Computed values

formula & system & theory & remark & outward E_kin of OH after escape (estimate for 6.9 eV recoil) [eV] \\
\hline
hydroxylated MgO(111), with 13.1 bridging OH per nm² & recoil ejection of OH from the surface, center-of-mass impulse on OH along the outward normal, with its O atom 0.96 Å below the highest atom and 3 O-Mg bonds to the substrate, cell area 0.91 nm², T = 0 K & r2SCAN molecular dynamics & not checked against measurements; the fragment may still share charge with the slab where its flight was stopped & 0.09 \\